First-principles data

crystal	space group	theory	formation energy [eV per atom]
ZrPdPtTl	F-43m	DFT (PBEsol)	-0.6